Computed values

* amorphous indium-gallium oxide (1:1 In:Ga), O atom (bonded to 4 In; 2.79 Å from the defect) at interstitial H (charge +1; as a hydroxyl; nearest metals Ga at 2.4 Å, Ga at 2.7 Å, In at 2.8 Å, In at 2.8 Å and In at 2.8 Å): r²SCAN (remark: not checked against measurements; a learned potential made the glass; without the cell's charged background, about 0.2 eV higher per unit of positive charge; with the core hole its sign may differ) initial-state chemical shift of the O 1s binding energy from its mean in the defect-free film 0.44 eV, change in the atom's initial-state O 1s binding energy on introducing the defect 0.28 eV
* amorphous gallium-zinc oxide (2:1 Ga:Zn), O atom (bonded to 2 Ga and 1 Zn; 2.99 Å from the defect) at an O vacancy with one H 3.6 Å away (charge -1; as H on metal; the missing O was bonded to 2 Ga and 1 Zn; the metals nearest to the vacant site are Ga at 1.5 Å, Ga at 1.6 Å, Zn at 2.1 Å, Ga at 3.2 Å and Ga at 3.2 Å): r²SCAN (remark: not checked against measurements; a learned potential made the glass; metals trap two of the electrons; includes a lasting rearrangement of the glass; without the cell's charged background, about 0.2 eV higher per unit of positive charge; with the core hole its sign may differ) initial-state chemical shift of the O 1s binding energy from its mean in the defect-free film -0.50 eV, change in the atom's initial-state O 1s binding energy on introducing the defect -0.29 eV
* amorphous gallium-zinc oxide (1:2 Ga:Zn), O atom (bonded to 1 Ga and 3 Zn; 3.09 Å from the defect) at an O vacancy (charge 0; the missing O was bonded to 2 Ga and 1 Zn; nearest metals Zn at 1.5 Å, Ga at 1.9 Å, Ga at 2.4 Å, Ga at 2.9 Å and Zn at 3.2 Å): r²SCAN (remark: not checked against measurements; a learned potential made the glass; includes a lasting rearrangement of the glass; with the core hole its sign may differ) initial-state chemical shift of the O 1s binding energy from its mean in the defect-free film 0.34 eV, change in the atom's initial-state O 1s binding energy on introducing the defect -0.33 eV
* amorphous indium-zinc oxide (1:1 In:Zn), O atom (neighbours Zn at 2.04 Å (which has 5 O), In at 2.11 Å (6 O), In at 2.18 Å (3 O), In at 2.23 Å (6 O); 3.4 Å from the defect) at an O vacancy (charge 0; the missing O was bonded to 2 In and 2 Zn; nearest metals In at 1.4 Å, Zn at 1.7 Å, In at 2.6 Å, Zn at 2.7 Å and Zn at 3.0 Å): r²SCAN (remark: not checked against measurements; a learned potential made the glass; it may ionize in a larger cell; with the core hole its sign may differ) initial-state chemical shift of the O 1s binding energy from its mean in the defect-free film 0.07 eV, change in the atom's initial-state O 1s binding energy on introducing the defect -0.19 eV
* amorphous indium-zinc oxide (1:5 In:Zn), O atom (bonded to 4 Zn; 3.57 Å from the defect) at an O vacancy holding one H (charge -1; as H on metal; the missing O was bonded to 4 Zn; nearest metals Zn at 1.7 Å, Zn at 1.8 Å, Zn at 1.9 Å, Zn at 2.1 Å and Zn at 3.2 Å): r²SCAN (remark: not checked against measurements; a learned potential made the glass; it may ionize in a larger cell; metals trap two of the electrons, and in HSE06 such forms are almost never as stable as charge +1; without the cell's charged background, about 0.2 eV higher per unit of positive charge; with the core hole its sign may differ) initial-state chemical shift of the O 1s binding energy from its mean in the defect-free film 0.12 eV, change in the atom's initial-state O 1s binding energy on introducing the defect -0.04 eV
* amorphous In-Ga-Zn oxide (In:Ga:Zn = 1:3:2), O atom (bonded to 1 In, 2 Ga and 1 Zn; to 1 In, 1 Ga and 1 Zn without the defect; 3.27 Å from the defect) at an O vacancy holding one H (charge +1; as H on metal; the missing O was bonded to 2 Ga and 1 Zn; nearest metals Ga at 1.8 Å, Zn at 2.0 Å, Ga at 2.8 Å, Zn at 3.3 Å and Ga at 3.5 Å): r²SCAN (remark: not checked against measurements; a learned potential made the glass; includes a lasting rearrangement of the glass; without the cell's charged background, about 0.2 eV higher per unit of positive charge; with the core hole its sign may differ) initial-state chemical shift of the O 1s binding energy from its mean in the defect-free film 0.23 eV, change in the atom's initial-state O 1s binding energy on introducing the defect 0.13 eV
* amorphous 2:1:3 indium-gallium-zinc oxide, O atom (bonded to 1 In and 3 Zn; 3.92 Å from the defect) at an O vacancy holding one H (charge +1; as H on metal; the missing O was bonded to 1 In, 1 Ga and 1 Zn; nearest metals Zn at 1.9 Å, In at 2.2 Å, In at 3.0 Å, Zn at 3.1 Å and Zn at 3.1 Å): r²SCAN (remark: not checked against measurements; a learned potential made the glass; includes a lasting rearrangement of the glass; without the cell's charged background, about 0.2 eV higher per unit of positive charge; with the core hole its sign may differ) initial-state chemical shift of the O 1s binding energy from its mean in the defect-free film 0.03 eV, change in the atom's initial-state O 1s binding energy on introducing the defect -0.03 eV
* amorphous 10:1:1 indium-gallium-zinc oxide, O atom (bonded to 3 In and 1 Ga; 3.11 Å from the defect) at interstitial H (charge -1; as a hydroxyl; nearest metals In at 2.5 Å, In at 2.7 Å, In at 2.8 Å, Ga at 2.8 Å and Ga at 2.9 Å): r²SCAN (remark: not checked against measurements; a learned potential made the glass; it may ionize in a larger cell; metals trap two of the electrons, and in HSE06 such forms are almost never as stable as charge +1; without the cell's charged background, about 0.2 eV higher per unit of positive charge; with the core hole its sign may differ) initial-state chemical shift of the O 1s binding energy from its mean in the defect-free film 0.46 eV, change in the atom's initial-state O 1s binding energy on introducing the defect -0.03 eV
* amorphous gallium-zinc oxide (5:1 Ga:Zn), O atom (bonded to 3 Ga; 2.19 Å from the defect) at an O vacancy with one H 2.9 Å away (charge -1; as H on metal; the missing O was bonded to 3 Ga; the metals nearest to the vacant site are Ga at 1.6 Å, Ga at 1.6 Å, Ga at 2.1 Å, Ga at 3.4 Å and Ga at 3.4 Å): r²SCAN (remark: not checked against measurements; a learned potential made the glass; metals trap two of the electrons; without the cell's charged background, about 0.2 eV higher per unit of positive charge; with the core hole its sign may differ) initial-state chemical shift of the O 1s binding energy from its mean in the defect-free film 0.27 eV, change in the atom's initial-state O 1s binding energy on introducing the defect 0.24 eV
* amorphous 2:3:1 indium-gallium-zinc oxide, O atom (bonded to 2 In and 2 Ga; 2.69 Å from the defect) at interstitial H (charge -1; as H on metal; nearest metals Ga at 1.5 Å, Ga at 2.5 Å, Ga at 2.7 Å, In at 2.9 Å and In at 3.2 Å): r²SCAN (remark: not checked against measurements; a learned potential made the glass; usually not the lowest form at this charge; without the cell's charged background, about 0.2 eV higher per unit of positive charge; with the core hole its sign may differ) initial-state chemical shift of the O 1s binding energy from its mean in the defect-free film -0.21 eV, change in the atom's initial-state O 1s binding energy on introducing the defect -0.29 eV
* amorphous 1:3:6 indium-gallium-zinc oxide, O atom (bonded to 1 Ga and 2 Zn; 3.12 Å from the defect) at an O vacancy holding one H (charge +1; as H on metal; the missing O was bonded to 1 Ga and 3 Zn; nearest metals Zn at 1.7 Å, Zn at 2.1 Å, Ga at 2.7 Å, Zn at 2.7 Å and Ga at 3.5 Å): r²SCAN (remark: not checked against measurements; a learned potential made the glass; without the cell's charged background, about 0.2 eV higher per unit of positive charge; with the core hole its sign may differ) initial-state chemical shift of the O 1s binding energy from its mean in the defect-free film -0.23 eV, change in the atom's initial-state O 1s binding energy on introducing the defect -0.29 eV
* amorphous indium-gallium oxide (3:1 In:Ga), O atom (bonded to 3 In and 1 Ga; 3.44 Å from the defect) at interstitial H (charge -1; as a hydroxyl; nearest metals Ga at 2.7 Å, Ga at 2.7 Å, In at 2.8 Å, In at 2.8 Å and Ga at 3.2 Å): r²SCAN (remark: not checked against measurements; a learned potential made the glass; metals trap two of the electrons, and in HSE06 such forms are almost never as stable as charge +1; includes a lasting rearrangement of the glass; without the cell's charged background, about 0.2 eV higher per unit of positive charge; with the core hole its sign may differ) initial-state chemical shift of the O 1s binding energy from its mean in the defect-free film -0.52 eV, change in the atom's initial-state O 1s binding energy on introducing the defect -0.52 eV
* amorphous indium-zinc oxide (1:2 In:Zn), O atom (bonded to 1 In and 2 Zn; 2.95 Å from the defect) at an O vacancy holding two H (charge +2; as one H on metal and a hydroxyl; the missing O was bonded to 2 In and 2 Zn; nearest metals Zn at 1.9 Å, In at 2.4 Å, Zn at 2.7 Å, In at 2.7 Å and Zn at 3.1 Å): r²SCAN (remark: not checked against measurements; a learned potential made the glass; without the cell's charged background, about 0.2 eV higher per unit of positive charge; with the core hole its sign may differ) initial-state chemical shift of the O 1s binding energy from its mean in the defect-free film -0.10 eV, change in the atom's initial-state O 1s binding energy on introducing the defect -0.08 eV
* amorphous indium-gallium oxide (1:5 In:Ga), O atom (bonded to 3 Ga; 2.50 Å from the defect) at an O vacancy holding two H (charge +2; as one H on metal and a hydroxyl; the missing O was bonded to 3 Ga; nearest metals Ga at 1.8 Å, Ga at 2.1 Å, Ga at 2.1 Å, Ga at 3.1 Å and Ga at 3.6 Å): r²SCAN (remark: not checked against measurements; a learned potential made the glass; without the cell's charged background, about 0.2 eV higher per unit of positive charge; with the core hole its sign may differ) initial-state chemical shift of the O 1s binding energy from its mean in the defect-free film 0.23 eV, change in the atom's initial-state O 1s binding energy on introducing the defect 0.01 eV
* amorphous Ga-Zn oxide (Ga:Zn = 1:5), O atom (bonded to 4 Zn; 3.81 Å from the defect) at an O vacancy with one H 2.3 Å away (charge -1; as H on metal; the missing O was bonded to 2 Ga and 1 Zn; the metals nearest to the vacant site are Ga at 1.6 Å, Ga at 1.8 Å, Zn at 2.5 Å, Zn at 2.9 Å and Zn at 3.3 Å): r²SCAN (remark: not checked against measurements; a learned potential made the glass; metals trap two of the electrons, and in HSE06 such forms are almost never as stable as charge +1; without the cell's charged background, about 0.2 eV higher per unit of positive charge; with the core hole its sign may differ) initial-state chemical shift of the O 1s binding energy from its mean in the defect-free film -0.13 eV, change in the atom's initial-state O 1s binding energy on introducing the defect 0.01 eV
* amorphous 1:4:1 indium-gallium-zinc oxide, O atom (bonded to 1 In, 2 Ga and 1 Zn; 2.57 Å from the defect) at an O vacancy holding one H (charge -1; as H on metal; the missing O was bonded to 2 Ga; nearest metals Ga at 1.9 Å, Ga at 2.3 Å, Zn at 2.6 Å, Ga at 2.9 Å and Zn at 3.0 Å): r²SCAN (remark: not checked against measurements; a learned potential made the glass; metals trap two of the electrons, and in HSE06 such forms are almost never as stable as charge +1; without the cell's charged background, about 0.2 eV higher per unit of positive charge; with the core hole its sign may differ) initial-state chemical shift of the O 1s binding energy from its mean in the defect-free film 0.12 eV, change in the atom's initial-state O 1s binding energy on introducing the defect 0.09 eV
* amorphous indium-zinc oxide (5:1 In:Zn), O atom (bonded to 3 In; to 4 In without the defect; 2.92 Å from the defect) at an O vacancy (charge +2; the missing O was bonded to 3 In; nearest metals In at 2.3 Å, In at 2.5 Å, In at 3.2 Å, In at 3.6 Å and In at 3.7 Å): r²SCAN (remark: not checked against measurements; a learned potential made the glass; includes a lasting rearrangement of the glass; without the cell's charged background, about 0.2 eV higher per unit of positive charge; with the core hole its sign may differ) initial-state chemical shift of the O 1s binding energy from its mean in the defect-free film -0.15 eV, change in the atom's initial-state O 1s binding energy on introducing the defect -0.29 eV
* amorphous gallium-zinc oxide (1:1 Ga:Zn), O atom (bonded to 1 Ga and 2 Zn; 3.50 Å from the defect) at an O vacancy (charge +2; the missing O was bonded to 1 Ga and 3 Zn; nearest metals Ga at 2.1 Å, Zn at 2.2 Å, Zn at 2.3 Å, Zn at 2.4 Å and Zn at 3.7 Å): r²SCAN (remark: not checked against measurements; a learned potential made the glass; without the cell's charged background, about 0.2 eV higher per unit of positive charge; with the core hole its sign may differ) initial-state chemical shift of the O 1s binding energy from its mean in the defect-free film -0.24 eV, change in the atom's initial-state O 1s binding energy on introducing the defect 0.25 eV
* amorphous In-Ga-Zn oxide (In:Ga:Zn = 1:2:1), O atom (bonded to 2 Ga; 1.75 Å from the defect) at interstitial H (charge -1; as a hydroxyl; nearest metals Zn at 2.3 Å, Ga at 2.6 Å, In at 2.7 Å, In at 2.7 Å and In at 2.8 Å): r²SCAN (remark: not checked against measurements; a learned potential made the glass; metals trap two of the electrons, and in HSE06 such forms are almost never as stable as charge +1; includes a lasting rearrangement of the glass; without the cell's charged background, about 0.2 eV higher per unit of positive charge; with the core hole its sign may differ) initial-state chemical shift of the O 1s binding energy from its mean in the defect-free film -0.02 eV, change in the atom's initial-state O 1s binding energy on introducing the defect 0.90 eV
* amorphous In-Ga-Zn oxide (In:Ga:Zn = 2:1:2), O atom (bonded to 2 In, 1 Ga and 1 Zn; 2.82 Å from the defect) at an O vacancy (charge +2; the missing O was bonded to 2 In, 1 Ga and 1 Zn; nearest metals Ga at 1.6 Å, Zn at 2.1 Å, In at 2.6 Å, In at 2.8 Å and Zn at 3.4 Å): r²SCAN (remark: not checked against measurements; a learned potential made the glass; without the cell's charged background, about 0.2 eV higher per unit of positive charge; with the core hole its sign may differ) initial-state chemical shift of the O 1s binding energy from its mean in the defect-free film 0.54 eV, change in the atom's initial-state O 1s binding energy on introducing the defect 0.12 eV
* amorphous indium-gallium oxide (1:2 In:Ga), O atom (bonded to 2 In and 1 Ga; 3.97 Å from the defect) at interstitial H (charge -1; as H on metal; nearest metals In at 1.8 Å, In at 1.9 Å, Ga at 2.6 Å, Ga at 3.0 Å and Ga at 3.1 Å): r²SCAN (remark: not checked against measurements; a learned potential made the glass; usually not the lowest form at this charge; includes a lasting rearrangement of the glass; without the cell's charged background, about 0.2 eV higher per unit of positive charge; with the core hole its sign may differ) initial-state chemical shift of the O 1s binding energy from its mean in the defect-free film 0.02 eV, change in the atom's initial-state O 1s binding energy on introducing the defect 0.02 eV
* amorphous 1:1:2 indium-gallium-zinc oxide, O atom (bonded to 1 In, 1 Ga and 1 Zn; 3.09 Å from the defect) at interstitial H (charge -1; as H on metal; nearest metals Zn at 1.6 Å, Ga at 1.8 Å, Zn at 2.9 Å, Ga at 3.0 Å and Ga at 3.3 Å): r²SCAN (remark: not checked against measurements; a learned potential made the glass; usually not the lowest form at this charge; includes a lasting rearrangement of the glass; without the cell's charged background, about 0.2 eV higher per unit of positive charge; with the core hole its sign may differ) initial-state chemical shift of the O 1s binding energy from its mean in the defect-free film -0.03 eV, change in the atom's initial-state O 1s binding energy on introducing the defect -0.27 eV
* amorphous indium-zinc oxide (1:3 In:Zn), O atom (neighbours Zn at 1.95 Å (which has 3 O), Zn at 1.98 Å (4 O), Zn at 2.10 Å (3 O), In at 2.22 Å (6 O), Zn at 2.41 Å (4 O); 2.23 Å from the defect) at an O vacancy with one H 3.7 Å away (charge -1; as H on metal; the missing O was bonded to 4 Zn; the metals nearest to the vacant site are Zn at 1.3 Å, Zn at 1.7 Å, Zn at 1.7 Å, Zn at 2.8 Å and In at 3.3 Å): r²SCAN (remark: not checked against measurements; a learned potential made the glass; it may ionize in a larger cell; metals trap two of the electrons, and in HSE06 such forms are almost never as stable as charge +1; includes a lasting rearrangement of the glass; without the cell's charged background, about 0.2 eV higher per unit of positive charge; with the core hole its sign may differ) initial-state chemical shift of the O 1s binding energy from its mean in the defect-free film -0.22 eV, change in the atom's initial-state O 1s binding energy on introducing the defect -0.45 eV
* amorphous indium-zinc oxide (2:1 In:Zn), O atom (bonded to 2 In and 2 Zn; 3.89 Å from the defect) at an O vacancy (charge +2; the missing O was bonded to 4 In; nearest metals In at 2.4 Å, In at 2.4 Å, In at 2.7 Å, In at 2.9 Å and Zn at 3.6 Å): r²SCAN (remark: not checked against measurements; a learned potential made the glass; without the cell's charged background, about 0.2 eV higher per unit of positive charge; with the core hole its sign may differ) initial-state chemical shift of the O 1s binding energy from its mean in the defect-free film 0.28 eV, change in the atom's initial-state O 1s binding energy on introducing the defect 0.04 eV
* amorphous Ga2O3, O atom (bonded to 3 Ga; 2.71 Å from the defect) (the higher in shift of 2 such) at interstitial H (charge -1; as H on metal; nearest metals Ga at 1.6 Å, Ga at 2.3 Å, Ga at 3.0 Å, Ga at 3.1 Å and Ga at 3.2 Å): r²SCAN (remark: not checked against measurements; a learned potential made the glass; usually not the lowest form at this charge; without the cell's charged background, about 0.2 eV higher per unit of positive charge; with the core hole its sign may differ) initial-state chemical shift of the O 1s binding energy from its mean in the defect-free film -0.08 eV, change in the atom's initial-state O 1s binding energy on introducing the defect -0.33 eV
* amorphous 5:1:6 indium-gallium-zinc oxide, O atom (bonded to 2 In and 2 Zn; 3.69 Å from the defect) at an O vacancy holding one H (charge -1; as H on metal; the missing O was bonded to 3 In and 1 Ga; nearest metals In at 2.2 Å, In at 2.6 Å, Ga at 2.7 Å, In at 2.8 Å and In at 3.3 Å): r²SCAN (remark: not checked against measurements; a learned potential made the glass; it may ionize in a larger cell; metals trap two of the electrons, and in HSE06 such forms are almost never as stable as charge +1; without the cell's charged background, about 0.2 eV higher per unit of positive charge; with the core hole its sign may differ) initial-state chemical shift of the O 1s binding energy from its mean in the defect-free film -0.07 eV, change in the atom's initial-state O 1s binding energy on introducing the defect -0.10 eV
* amorphous indium-gallium oxide (2:1 In:Ga), O atom (bonded to 3 In and 1 Ga; to 2 In and 1 Ga without the defect; 3.25 Å from the defect) at an O vacancy holding one H (charge -1; as H on metal; the missing O was bonded to 2 In and 1 Ga; nearest metals Ga at 1.6 Å, In at 1.9 Å, In at 2.4 Å, In at 3.1 Å and Ga at 3.1 Å): r²SCAN (remark: not checked against measurements; a learned potential made the glass; metals trap two of the electrons, and in HSE06 such forms are almost never as stable as charge +1; without the cell's charged background, about 0.2 eV higher per unit of positive charge; with the core hole its sign may differ) initial-state chemical shift of the O 1s binding energy from its mean in the defect-free film -0.34 eV, change in the atom's initial-state O 1s binding energy on introducing the defect 0.07 eV
* amorphous 3:2:1 indium-gallium-zinc oxide, O atom (bonded to 2 In, 1 Ga and 1 Zn; 3.40 Å from the defect) at an O vacancy holding two H (charge 0; as two H on metals; the missing O was bonded to 2 In and 2 Ga; nearest metals Ga at 1.6 Å, Ga at 1.9 Å, In at 2.9 Å, In at 3.4 Å and In at 3.5 Å): r²SCAN (remark: not checked against measurements; a learned potential made the glass; includes a lasting rearrangement of the glass; with the core hole its sign may differ) initial-state chemical shift of the O 1s binding energy from its mean in the defect-free film 1.04 eV, change in the atom's initial-state O 1s binding energy on introducing the defect 0.57 eV
* low-density amorphous InGaZnO4 (4.75 g/cm³), O atom (bonded to 1 In, 1 Ga and 2 Zn; 3.11 Å from the defect) at two interstitial H from a split H2 (charge 0; as one H on metal and a hydroxyl; the metals nearest to either H are In at 1.7 Å, Zn at 2.4 Å, Zn at 2.4 Å, In at 2.8 Å and Zn at 3.4 Å): r²SCAN (remark: not checked against measurements; a learned potential made the glass; the structure isn't a minimum in HSE06; with the core hole its sign may differ) initial-state chemical shift of the O 1s binding energy from its mean in the defect-free film 0.76 eV, change in the atom's initial-state O 1s binding energy on introducing the defect -0.03 eV